| Crystal | Case | Method | Remark | Fermi level position above the In<sub>0.5</sub>Ga<sub>0.5</sub>As VBM where the stable charge state changes between 0 and -1 [eV] |
|---|---|---|---|---|
| a regular As-As bond with added H near the interface of Al2O3 on As-terminated In0.5Ga0.5As(001) | 1.2 Å into the In0.5Ga0.5As from interface 2, the lower As-terminated (001) face of In0.5Ga0.5As against Al2O3 | HSE06 | one site in one model; a metastable level; includes a wider rearrangement of the stack; this method missed its lab check | 0.30 |